Calculated properties

At the r2SCAN+D3(BJ) level, O-site S (next to 1 Mg, 2 Sn and 1 Zn) in MgZn₃Sn₂O₈ [C2/m] (1 out of 16) shows a calculated largest gap near EF of 1.784 eV and a calculated occupied-unoccupied gap of 1.784 eV.
At the DFT (r2SCAN) level, Ba2Zn [I4/mcm] shows a unit-cell edge length a of 8.185 angstrom, a lattice parameter c of 7.789 angstrom, a volumetric mass density of 4.329 g/cc, a mean nearest-neighbor separation of 3.535 angstrom and a minimum nearest-neighbour distance of 3.535 angstrom.
At the DFT (r2SCAN) level, CsTlTeSe₂ [C2/m] shows a minimum nearest-neighbour distance of 2.620 angstrom.
At the DFT (PBEsol) level, PdSnS [Pca21] shows a unit-cell edge length a of 6.123 angstrom, a lattice parameter b of 6.116 angstrom, a lattice parameter c of 6.092 angstrom, a volumetric mass density of 7.488 g/cc, a mean nearest-neighbor separation of 2.473 angstrom and a minimum nearest-neighbour distance of 2.451 angstrom.
According to PBEsol+DMFT, a MgMnBi₂S₄Cl₂(010) slab [C2/m] (7.7 Å thin film) (remark: not the ground state) has a largest screened d-shell local moment in the paramagnetic phase of 4.819 μ_B and a largest unscreened (instantaneous) d-shell local moment of 4.838 μ_B.
At the TM level, CaZnAs [C2/m] (remark: doubtful: it includes the strain energy of another functional's geometry) shows a ΔHf of -0.73 eV/atom.
According to GAM, Au₈Cu₇Mo [Cmmm] (long dopant–dopant distance) (remark: doubtful: it includes the strain energy of another functional's geometry) has a binding energy Eb of the defect pair (negative for attraction) of -0.153 eV.
At the DFT (PBEsol) level, SrCaW₂O₈ [P2] shows a CBM effective mass of 2.35 m₀.
According to vdW-DF3-opt1, Sr3Mg9Zn2 [Immm] has a near-Fermi-level density of states (DOS, window half-width ≈ 0.4 eV) of 0.605 states/eV per atom.
According to SOGGA, Ga substituting for In (site 2 of 2) in ZrPt12In3 [P4/mmm] (1 in 6) has a near-Fermi-level density of states (DOS, window half-width ≈ 0.4 eV) of 0.557 states/eV per atom.
At the PET-OMat-S (machine-learned potential) level, Cu-site Li in Cu₂In₂Sb [C2/m] (1 out of 12) shows a substitution energy of -0.73 eV.
According to r2SCAN+SOC, the (010) surface of ZrPdGe [P21/m] (7.9 Å film) has a near-Fermi-level density of states (DOS, window half-width ≈ 0.2 eV) of 0.551 states/eV per atom.
According to DFT (PBEsol), a MgCdS₂(100) slab [Pna2₁] (10.6 Å thin film) has a CBM depth below vacuum of 4.00 eV.
According to DFT (r2SCAN), the (10-10) surface of YAgSe2 [P-3m1] (13.9 Å film) has an ionization potential (IP) of 5.40 eV.
According to DFT (PBEsol), Rh₂CoNi₅Ag₄ [P1] has a net spin moment of 0.46 μB/atom.
At the hybrid DFT (HSE06) level, the neutral Ga self-interstitial in InGa₂PAs₂ [P3m1] (supercell size: 36 atoms, reference: pure elements) (remark: doubtful) shows a formation enthalpy of 2.74 eV.